DFT results

According to r2SCAN, the (010) monoclinic LiBa24Sb6I29 surface (Cm, #8) has a surface formation energy of 0.31 J/m2.
At the r2SCAN level, monoclinic ordered OsGa0.5Al1.5 (C2, #5) shows an electronic contribution to the dielectric constant from r2SCAN of 18.71.
At the PBEsol level, tetragonal LaRu2Ge2 (I4/mmm, #139) shows a density of 8.81 g cm⁻³ and a total DOS at the Fermi energy of 0.42 per eV per atom.
According to r2SCAN+rVV10, the (010) orthorhombic Ag2SnTe3 surface (Imm2, #44) has a WF of 4.82 eV.
At the a learned potential, on slabs that it relaxed and DFT didn't level, orthorhombic CdS (Imm2, #44) shows a weighted surface energy ⟨γ⟩ from the Wulff construction (slabs optimised with an ML potential, not with DFT) of 0.38 J/m2, an area fraction of the dominant facet family in the Wulff shape (MLIP-relaxed slabs, no DFT relaxation) of 55 %, a flatness of the equilibrium crystal shape from slabs relaxed with a machine-learning potential rather than DFT of 2.7, a Wulff shape elongation (MLIP-relaxed slabs, no DFT relaxation) of 1.03 and a Wulff shape sphericity (MLIP-relaxed slabs, no DFT relaxation) of 0.77.
At the r2SCAN level, hexagonal V2CN (P6_3/mmc, #194) shows a magnetic moment of 0.00 μB per atom.
At the r2SCAN level, triclinic ordered Cs0.25K0.75LuHfO4 (P-1, #2) shows a volume of 18.1 Å3/atom.
According to r2SCAN, monoclinic Cu7RuV8O32 (C2/m, #12) has a volume of 10.6 Å3/atom.
At the r2SCAN level, Na2PtCuAl4Ge2 (P4mm) shows a G of 36 GPa and a modulus of elasticity of 93 GPa.
According to r2SCAN, monoclinic Ca6Bi2S9 (C2/c, #15) has a G of 35 GPa and a modulus of elasticity of 86 GPa.
According to r2SCAN+U, rhombohedral FeAsO3 (R-3, #148) (element: O) has an energy to create one oxygen vacancy on a crystal facet of 3.54 eV.
According to r2SCAN, the (11-20) surface of Mo3N4 (P63/m) has a WF of 4.99 eV.
According to r2SCAN, hexagonal KV3S6 (P-62m, #189) has a computed smallest direct band-gap energy Eg,dir of 0.53 eV.
At the HSE06 level, MgAl2Te4 (Aem2) shows a computed smallest direct band-gap energy Eg,dir of 2.41 eV and a computed Eg (with SOC) of 2.18 eV.
According to r2SCAN, cubic IrSnSb (F-43m, #216) has a volume of 21.9 Å3/atom.
At the r2SCAN level, the (001) orthorhombic SnSeS surface (Pmn2_1, #31) shows a surface formation energy of 0.03 J/m2.